DFT results

* Tl2Ti2O7 (space group C2/m, #12): r2SCAN meta-GGA electron effective mass 0.81 electron masses
* Fe6NiRh5 (space group Immm, #71): r2SCAN meta-GGA nearest neighbours (Fe–Ni) 2.53 Å, nearest neighbours (Fe–Rh) 2.55 Å
* Y3ZnN (space group Pnma, #62): r2SCAN meta-GGA reflectance (450 nm) 44 %, reflectance (550 nm) 43 %, reflectance (633 nm) 44 %, reflectance (650 nm) 44 %
* TiPo (space group P63/mmc): r2SCAN meta-GGA field gradient Vzz (Ti) -1.72 ×10²¹ V/m², field gradient's asymmetry (Ti) 0.35, quadrupole coupling size (Ti) 10.3 MHz, highest NQR line (Ti) 2.18 MHz, field gradient Vzz (Po) 2.87 ×10²¹ V/m², field gradient's asymmetry (Po) 0.41
* NiPt2F11 (space group Ibam): r²SCAN+U+rVV10 magnetisation 0.19 T, spin polarisation at Fermi level -96 %
* SrZrTaIr2 (space group I-4m2, #119): r2SCAN meta-GGA wavelength (dip in reflectance) 530 nm, reflectance (dip in reflectance) 38 %
* Mo2Co3Rh3 (space group P-6m2, #187): r2SCAN meta-GGA volume 13.0 Å³ per atom
* full-Heusler Fe2VGe: r2SCAN meta-GGA electrons per atom (filled shells, Ge 4p) 3.3, band centre from the Fermi level (filled shells, Ge 4p) -4.86 eV
* zirconium(IV) fluoride (space group Ccce, #68): r²SCAN+SOC valence spin splitting 0.00 meV, valence spin splitting coefficient α 0.00 eV Å, conduction spin splitting 0.00 meV, conduction spin splitting coefficient α 0.00 eV Å
* YMgB4 (space group Pbam, #55): r2SCAN meta-GGA plasma frequency 4.10 eV, rms Fermi velocity 7.19 ×10⁵ m/s, resistivity times mean free path 23.0 ×10⁻¹⁶ Ω m², lowest plasma frequency 2.84 eV, highest plasma frequency 5.84 eV, resistivity times mean free path along best axis 11.5 ×10⁻¹⁶ Ω m²
* SrMgAuGe2 (space group I-4m2, #119): r2SCAN meta-GGA volume 21.7 Å³ per atom
* Pb2(C2O4)Br2 (space group C2/m, #12): r²SCAN+SOC valence spin splitting 0.00 meV, valence spin splitting coefficient α 0.00 eV Å, conduction spin splitting 0.00 meV, conduction spin splitting coefficient α 0.00 eV Å
* TlSnBr2F (space group P2_1/m, #11): r²SCAN+rVV10 formation energy -1.36 eV per atom
* ZrTiPt (space group Imma, #74): r2SCAN meta-GGA states at Fermi level with spin-orbit coupling 0.70 per eV per atom, cohesive energy with spin-orbit coupling 5.97 eV/atom
* C6H3Ag2ClO4S (space group P2_1/c, #14): r²SCAN+rVV10 formation energy -0.36 eV per atom
* ScMnRhPt (space group F-43m): r2SCAN meta-GGA mean Bader basin volume (Sc) 9.4 Å³, mean Bader basin volume (Mn) 11.4 Å³, mean Bader basin volume (Rh) 19.5 Å³, mean Bader basin volume (Pt) 22.8 Å³